Simulation summary

Formula; Space group; System; Method; Remark; Surface energy referenced to the bulk and molecular H2 [J/m^2]
monoclinic Si(110) surface; C2/m; 10.8 Å film, hydrogen-capped; LDA; doubtful: it includes the strain energy of another functional's geometry; -0.022
cubic SiSn(001) surface; I213; 7.1 Å film, hydrogen-capped; PET-OMat-S (machine-learned potential); -; 0.028
monoclinic SnGe2(100) surface; C2/m; 9.0 Å film, hydrogen-capped; GGA-PBEsol; -; 0.645
monoclinic Ge5Si(001) surface; P21; 11.8 Å film, hydrogen-capped; HSE; doubtful: the cells may differ in a second way, such as a distortion that only some of them made, so their differences needn't come from the stated change; 0.320
SnGe3; Imm2; (110) surface, 11.9 Å film, hydrogen-capped; HSE; doubtful: it includes the strain energy of another functional's geometry; 0.393